Computed values

| crystal | space group | method | atomic volume [Å³/atom] |
|---|---|---|---|
| Pd3SrZn2 | P6/mmm | r2SCAN meta-GGA | 18.2 |
| S2Se5TeZr4 | P3m1 | optB88-vdW | 26.1 |